First-principles data

Within r2SCAN, a (10-1)-oriented surface of Cu2O5Ru [C2/m] (O-terminated, with O beneath) is found to have an outward displacement of the outermost O atoms relative to the slab centre of 0.09 Å.